Calculated properties

Within HSE06 on r²SCAN geometries, an O atom (bonded to 1 In, 1 Ga and 1 Zn; 2.82 Å from the defect) at an O vacancy holding one H (charge -1; as H on metal; the missing O was bonded to 2 Ga and 1 Zn; nearest metals Ga at 1.8 Å, Ga at 1.9 Å, Zn at 2.4 Å, Zn at 3.1 Å and Zn at 3.3 Å) in a-InGaZnO4 (low density, 5.24 g/cc) (remark: such values missed their lab check; a learned potential made the glass; metals trap two of the electrons, and in HSE06 such forms are almost never as stable as charge +1; the sign means little, as η is near 1) is found to have a quadrupole coupling C_Q of ¹⁷O of 5.49 MHz.